Simulation summary

gas-phase reaction Zn(tBu)Cl → ZnHCl + Me2C=CH2 by PBE0-D3(BJ) (remark: not checked against measurements) => reaction enthalpy ΔH_r at T = 298 K 84.1 kJ/mol, entropy of reaction, ΔS_rxn (T = 298 K, P = 1 bar) 161 J/(mol K)
gas-phase reaction Si(OMe)4 → SiH(OMe)3 + HCHO by PBE0-D3(BJ) (remark: not checked against measurements) => reaction enthalpy ΔH_r at T = 298 K 211.4 kJ/mol, entropy of reaction, ΔS_rxn (T = 298 K, P = 1 bar) 173 J/(mol K)
gas-phase ligand exchange Mo(CH2CHCH2)Cp(CO)2 + AlCl3 → MoCpCl(CO)2 + Al(CH2CHCH2)Cl2 by PW6B95-D3(BJ)//ωB97X-D3(BJ) (remark: not checked against measurements) => enthalpy change of the reaction at 298 K 152.1 kJ/mol
gas-phase reaction MoOCl3 → MoCl3 + O by RPBE//PBE0-D3(BJ) (remark: not checked against measurements) => reaction enthalpy Δ_rH at T = 298 K 615.8 kJ/mol